We ran GGA-PBEsol on the band of the bend of SiH bonded to B and two Si (mixed with the rock of BH2 bonded to Ge and Si; one mode per cell) at the reacting site after the step BH3(g) → BH2* + H* (at the two atoms of one dimer (bare Si and bare Ge)) on otherwise H-passivated Si(001)-(2×1) surface (simulation cell of 2.4 nm²) (remark: not checked against measurements; the product may have lower forms) and found that its surface-normal component of the infrared intensity per cell is 0.0 km/mol. We ran PBE0-D3(BJ)//ωB97X-D3(BJ) on gaseous YCl3(C2H4) (name: trichloro(ethylene)yttrium) (remark: not checked against measurements; DFT may falsely share the charge between the ion's pieces) and found that its IE_ad (cation made up of loosely associated fragments) is 9.79 eV. We ran PBE0-D3(BJ)/SMD//B3LYP-D4 on the aqueous cleavage of the Si-O bond of Si(CH3)2-O in the ring Si(CH3)2O(SiH2O)2 (a cluster model of a low-k organosilicate) by OH⁻ (3 further explicit waters, etchant at 1 mol/L, associative path) (remark: this method missed its lab check; the change with temperature is unreliable) and found that its lg(k/s⁻¹) per bond from Eyring theory at 80 °C and c(etchant) = 1 mol/L is 1.7. When the stepwise complex formation equilibrium [PtCl2(H2O)2] + Cl⁻ ⇌ [PtCl3(H2O)]⁻ + H2O in aqueous medium is calculated with ωB97M-V/SMD//B3LYP-D4 with 12 explicit outer waters plus a DLPNO-CCSD(T) correction found without them (remark: the same calculation in ωB97M-V/SMD missed its lab check; the method's mean absolute error on like measurements is 2.3 log units), the log₁₀ K_bind (25 °C) is 4.9. When a single gas-phase pair of neutral O and Nb atoms (unrestricted formalism, lowest electronic state obtained) is calculated with scalar-relativistic r2SCAN, the mean-square total spin ⟨S²⟩ at a distance of 0.45 Å is 0.75, the mean-square total spin ⟨S²⟩ at a distance of 0.5 Å is 0.75, the mean-square total spin ⟨S²⟩ at a distance of 0.6 Å is 0.77, the mean-square total spin ⟨S²⟩ at a distance of 0.7 Å is 0.76, the mean-square total spin ⟨S²⟩ at a distance of 0.8 Å is 3.75 and the mean-square total spin ⟨S²⟩ at a distance of 0.9 Å is 3.75. We ran r2SCAN + a Boltzmann size-effect model on Mo2CoB2 (Immm) ((011) surface orientation, in-plane transport direction orthogonal to [100], no grain boundaries, purely diffuse surface scattering) (remark: not checked against measurements; its bulk resistivity comes from a calculation that missed its lab check) and found that its thin-film resistivity at 295 K and 5 nm thickness is 36.1 micro-ohm cm, its thin-film resistivity at 295 K and 10 nm thickness is 29.9 micro-ohm cm and its thin-film resistivity at 295 K and 20 nm thickness is 26.6 micro-ohm cm. When the aqueous cleavage of the Si-O bond of Si(OH)-O at a corner of the cube Si8O12, whose other corners bear H (a cluster model of SiO2) by OH⁻ (microsolvated by 3 extra waters, 1 mol/L etchant, associative route) is calculated with PBE0-D3(BJ)/SMD//B3LYP-D4 (remark: this method missed its lab check), the Gibbs free energy of association of the separated reactants into the reactant complex at 25 °C is -20.1 kJ mol⁻¹, the G(TS1) − G(separated reactants) for Si–O bond formation with H transfer at 25 °C is 52.9 kJ mol⁻¹, the G_rel of the intermediate (adduct, 25 °C, separated reactants as reference) is 13.8 kJ mol⁻¹, the Gibbs free energy change ΔG on going from the separated reactants to the second TS (Si–O scission) at 25 °C is 36.6 kJ mol⁻¹ and the product-complex free energy at 25 °C, referenced to the free reactants is -26.2 kJ mol⁻¹. When gaseous Ir(mmp)3 (mmp: 1-methoxy-2-methyl-2-propoxo) is calculated with ωB97M-V//PBE0-D3(BJ), the ground-state spin multiplicity (2S+1) is 1.